Simulation summary

V<sub>2</sub>CS<sub>2</sub> (space group R-3m) | vdW-DF-cx | density of states within about 0.4 eV of the Fermi level: 0.379 states/eV per atom
Cu2SO5 (space group C2/m), N substituting for O (site 3 of 4), 1 in 20 | GGA-PBEsol (remark: doubtful: the moment doesn't fit the electron count, so bands are partly filled on this k-mesh) | density of states within about 0.4 eV of the Fermi level: 0.395 states/eV per atom | spin polarisation near the Fermi level: -14.66 % | net spin moment of the cell: 5.132 μB | largest spin moment on one atom: 0.622 μB
Sc<sub>9</sub>ZrAl<sub>2</sub> (space group P4/mmm), neutral aluminum on the scandium site (Al<sub>Sc</sub>) (site 3 of 4), 24 atoms/cell | GGA-PBEsol | density of states within about 0.4 eV of the Fermi level: 1.241 states/eV per atom
Hf3Zr5N8 (space group P-1), S substituting for N (site 2 of 4), 1 in 16 | HSE | density of states within about 0.4 eV of the Fermi level: 0.250 states/eV per atom
CaCuZnAl (space group R3m) | LDA | density of states within about 0.4 eV of the Fermi level: 0.419 states/eV per atom
Mn<sub>2</sub>FeGe<sub>3</sub> (space group Cmmm), neutral missing germanium atom (v<sub>Ge</sub>) (site 1 of 2), 36 atoms/cell | GGA-PBEsol | density of states within about 0.4 eV of the Fermi level: 0.607 states/eV per atom | spin polarisation near the Fermi level: -16.28 % | largest spin moment on one atom: 2.261 μB
Pd2AgZn (space group Fm-3m), Pt substituting for Pd, 1 in 16 | MS1 | density of states within about 0.4 eV of the Fermi level: 0.225 states/eV per atom
Ti<sub>4</sub>InSnC<sub>2</sub> (space group P-6m2), neutral titanium on the indium site (Ti<sub>In</sub>), 32 atoms/cell | HSE | density of states within about 0.4 eV of the Fermi level: 0.371 states/eV per atom
LuNi4Cd (space group F-43m), neutral Ni-on-Cd antisite, 24-atom cell | HSE | density of states within about 0.4 eV of the Fermi level: 0.531 states/eV per atom
Sr2CuNi3P4 (space group P-4m2) | GGA-PBEsol | density of states within about 0.4 eV of the Fermi level: 0.457 states/eV per atom
Mg<sub>12</sub>In<sub>3</sub>Ga (space group P4/mmm), zinc-for-magnesium substitution (Zn<sub>Mg</sub>) (site 4 of 5), 1 in every 48 substituted | r²SCAN | density of states within about 0.4 eV of the Fermi level: 0.348 states/eV per atom
Zr3MoRu2Si3 (space group Cm), neutral Si vacancy (next to 1 Mo, 2 Ru and 6 Zr), 27-atom cell | r2SCAN+D3(BJ) | density of states within about 0.4 eV of the Fermi level: 0.496 states/eV per atom
SrNiSi (space group P4/nmm) | HSE12s | density of states within about 0.4 eV of the Fermi level: 0.527 states/eV per atom
CaYPt<sub>2</sub> (space group P4/mmm), neutral platinum on the yttrium site (Pt<sub>Y</sub>), 32 atoms/cell | r2SCAN+SOC | density of states within about 0.4 eV of the Fermi level: 0.389 states/eV per atom
Ti3AlO (space group Cmcm), neutral Al-on-Ti antisite (15-fold site), 30-atom cell | HISS | density of states within about 0.4 eV of the Fermi level: 0.388 states/eV per atom
Pt<sub>5</sub>Pd<sub>2</sub>Zn (space group Pbam), manganese-for-platinum substitution (Mn<sub>Pt</sub>) (site 3 of 3), x_Mn = 10% | r²SCAN | density of states within about 0.4 eV of the Fermi level: 0.874 states/eV per atom | spin polarisation near the Fermi level: -0.39 % | net spin moment of the cell: 5.487 μB | largest spin moment on one atom: 4.163 μB
L12 VCo<sub>3</sub>, gold-for-vanadium substitution (Au<sub>V</sub>), 1 in every 8 substituted | GGA-PBEsol | density of states within about 0.4 eV of the Fermi level: 1.237 states/eV per atom
Ag<sub>8</sub>Sn<sub>3</sub> (space group C2/m) | r2SCAN+SOC | density of states within about 0.4 eV of the Fermi level: 0.294 states/eV per atom
RuPd<sub>7</sub> (space group Fm-3m), neutral oxygen interstitial (O<sub>i</sub>), 32 atoms/cell | r²SCAN | density of states within about 0.4 eV of the Fermi level: 1.479 states/eV per atom
Pt<sub>2</sub>Si (space group I4/mmm) | r²SCAN | density of states within about 0.4 eV of the Fermi level: 0.264 states/eV per atom
Heusler MnCo<sub>2</sub>Ge, tin-for-germanium substitution (Sn<sub>Ge</sub>), 1 in every 8 substituted | r²SCAN | density of states within about 0.4 eV of the Fermi level: 0.402 states/eV per atom | spin polarisation near the Fermi level: 49.52 % | net spin moment of the cell: 40.3 μB | largest spin moment on one atom: 3.301 μB
monoclinic TaTe<sub>2</sub> (space group C2/m), iodine-for-tellurium substitution (I<sub>Te</sub>) (site 2 of 3), 1 in every 18 substituted | r²SCAN (remark: doubtful: the cells may differ in a second way, such as a distortion that only some of them made, so their differences needn't come from the stated change) | density of states within about 0.4 eV of the Fermi level: 0.355 states/eV per atom
CaAg<sub>2</sub>In<sub>5</sub> (space group Immm), copper-for-silver substitution (Cu<sub>Ag</sub>), 1 in every 6 substituted | LDA | density of states within about 0.4 eV of the Fermi level: 0.323 states/eV per atom
CaMg<sub>11</sub>Pd (space group C2/m) | HISS | density of states within about 0.4 eV of the Fermi level: 0.403 states/eV per atom
SrHf<sub>3</sub>As<sub>4</sub> (space group P6<sub>3</sub>/mmc) | HSE | density of states within about 0.4 eV of the Fermi level: 0.287 states/eV per atom
Mo<sub>2</sub>CoNi (space group I4/mmm) | r²SCAN | density of states within about 0.4 eV of the Fermi level: 0.703 states/eV per atom | spin polarisation near the Fermi level: 24.29 % | largest spin moment on one atom: 1.318 μB
Hf<sub>5</sub>ZrN<sub>5</sub> (space group C2/m) | GGA-PBEsol | density of states within about 0.4 eV of the Fermi level: 0.348 states/eV per atom
Ag5Pb2O6 (space group P-31m), neutral Ag vacancy (6-fold site), 26-atom cell | LDA | density of states within about 0.4 eV of the Fermi level: 0.086 states/eV per atom
Sn<sub>2</sub>SiGe<sub>4</sub>C (space group Pm) | N12 | density of states within about 0.4 eV of the Fermi level: 0.183 states/eV per atom | energy of mixing from Sn2Ge5C and Sn2Si5C in the Pm structure: -11.99 meV/atom
ZrNiGe (space group Pnma) | MS-PBEl | density of states within about 0.4 eV of the Fermi level: 0.455 states/eV per atom
Ta<sub>3</sub>W<sub>3</sub>Mo (space group Cm), neutral missing molybdenum atom (v<sub>Mo</sub>), 28 atoms/cell | GGA-PBEsol | density of states within about 0.4 eV of the Fermi level: 0.736 states/eV per atom
SrIn<sub>4</sub>Ga<sub>3</sub> (space group P4/mmm), aluminum-for-gallium substitution (Al<sub>Ga</sub>) (5-fold site), 1 in every 12 substituted | r2SCAN+SOC | density of states within about 0.4 eV of the Fermi level: 0.312 states/eV per atom